Crystal, Space group, System, Method, Remark, A_iso(¹¹⁵In) [MHz], Anisotropic ¹¹⁵In hyperfine interaction constant b (A∥ = a + 2b) [MHz]
bixbyite indium oxide, Ia-3, "complex of C substituting for O and Ti substituting for In, charge +2, spin 1/2, on the In site with 6 O at a mean 2.19 Å, about C1 symmetry, nucleus: In with 5 O at 2.12 to 2.16 Å, 3.46 Å from the atom with the most spin", r2SCAN on HSE06 geometries, the isotropic part lacks core polarization, 52.8, 3.26